Computed values

In the lab, MgSe (phase not stated) shows a density of 4.268 g/cm³.
Task: estimate the r²SCAN result for MgSe (magnesium selenide) (#160).
Answer: mass density 3.261 g/cm³, mean distance to the closest neighbouring atom 2.574 angstrom, unit-cell edge length a 4.213 angstrom, unit-cell parameter c 41.05 angstrom and Se-site bond length averaged over the 4 nearest neighbours 2.575 angstrom